Calculated properties

Calculations on BaGaBi3 (Pmn21) with r2SCAN+rVV10 yield a lightness (L*) of 76, a colour parameter a* of -1, a colour coordinate b* of 0.00 and a C*<sub>ab</sub> of 1.